Simulation summary

GaN, Cd-for-Ga substitution, charge 0, spin 1/2, about Cs symmetry, nucleus: Ga with 4 N at 1.91 to 1.95 Å, 4.77 Å from the atom with the most spin, mean of 2 alike by PBEsol on HSE06 geometries (remark: the isotropic part lacks core polarization) => isotropic ⁶⁹Ga hyperfine coupling a -10.5 MHz, axial ⁶⁹Ga hyperfine coupling b (A∥ = a + 2b) 0.80 MHz
β-Ga2O3 (C2/m), Au on Ga's site, charge +1, spin 1/2, on the Ga site with 6 O at a mean 2.00 Å, about C1 symmetry, nucleus: Ga with 6 O at 1.91 to 2.15 Å, 3.13 Å from the atom with the most spin by PBEsol on HSE06 geometries (remark: the isotropic part lacks core polarization) => isotropic ⁶⁹Ga hyperfine coupling a -29.7 MHz, axial ⁶⁹Ga hyperfine coupling b (A∥ = a + 2b) 1.07 MHz